| crystal | symmetry | case | theory | remark | result |
|---|---|---|---|---|---|
| Cr23C6-type Fe23B6 | - | - | DFT-r2SCAN | - | computed energy band gap 0.0 eV |
| rhombohedral Gd15YCu16O48 | No. 146 | - | DFT-HSE06 | - | E_form -1.9 eV per atom |
| orthorhombic BaCu2Te2 | No. 62 | - | DFT-r2SCAN | - | bulk modulus K 52 GPa |
| monoclinic Na2Pb3S4 | No. 12 | - | optB86b-vdW | - | cell volume per atom 28 Å^3/atom |
| monoclinic Hf2Zr3N4 | No. 12 | - | r2SCAN+rVV10 | - | average surface energy γ_avg of the Wulff particle 1.93 J/m²; largest {hkl} Wulff area fraction 58 %; equilibrium morphology flatness 1.02; elongation of the crystal's equilibrium form 1.01; equilibrium morphology sphericity 0.84; E_f of a 5 nm nanoparticle -1.581 eV per atom |
| Bi15AlZr8O40 | P1 | - | r2SCANh | - | E_form -2.2 eV per atom |
| (114)-oriented tetragonal FePt2Cu surface | No. 139 | - | DFT-r2SCAN | - | E_surf 2.2 J/m² |
| Cu2MgSnTe4 | I-4 | - | DFT-r2SCAN | - | E_form -0.4 eV per atom |
| (001)-oriented monoclinic Ca2(O2)F2 surface | No. 12 | - | band alignment in G0W0 (on r2SCAN's bands) | - | G0W0 ionization potential 7.58 eV; one-shot GW electron affinity at the most stable facet 0.04 eV |
| (110)-oriented orthorhombic Ni5Si2 surface | No. 66 | - | DFT-r2SCAN | on (110), O next to Si, H to Ni | r2SCAN H2O* dissociation barrier 1.13 eV; r2SCAN H2O(g) dissociative chemisorption barrier 0.46 eV; r2SCAN saddle-point energy for H2O dissociation 0.456 eV |
| (100)-oriented orthorhombic Y12Cu5Sb surface | No. 71 | - | DFT-PBEsol | - | WF 3.0 eV |
| (10-11)-oriented trigonal BaMg2P2 surface | No. 164 | - | r2SCAN+rVV10 | - | electron affinity E_ea calculated with a semilocal XC functional 2.32 eV; semi-local DFT ionization potential (IP) 3.76 eV |
| tetragonal Ta8Ir | No. 139 | - | DFT-r2SCAN | - | cell volume per atom 17 Å^3/atom |
| BaZn2O3 | Cmc21 | - | DFT-HSE06 | - | computed minimum direct energy gap 3.54 eV; computed E_gap with SO coupling 3.54 eV; density ρ 5.82 g/cm^3; energy above the lowest-energy combination of other phases 9 meV atom⁻¹ |
| Mo2Si | I4/mcm | interstitial H | DFT-r2SCAN | - | E_bind (single H interstitial) 0.09 eV; lattice volume expansion due to a single hydrogen interstitial 2.6 Å^3; M_tot(host cell + one H atom) − M_tot(host cell) 0.00 μ_B |
| orthorhombic Ag2SiS3 | No. 36 | - | DFT-r2SCAN | - | modulus of rigidity (G) 15 GPa; Young's modulus E 41 GPa |